| Compound | Symmetry | System | Functional | Remark | Result |
|---|---|---|---|---|---|
| beta-Si3N4 | P63/m | Hf on Si's site next to interstitial O, charge -2, atom: Hf with 5 N at 2.00 to 2.95 Å and 1 O at 2.05 Å, part of the defect | DFT (r2SCAN) | - | ground-state Bader charge of Hf 2.37 e |
| single Hf atom inserted into an amorphous SiN:H network with 20 at.% H | - | q = +2, ensemble mean over amorphous models, lowest-energy site in each | DFT (r2SCAN) | the glass is a bond-switching model | electrons lost by Hf according to Bader charge analysis 2.45 e; net spin magnetization 0.0 μ_B |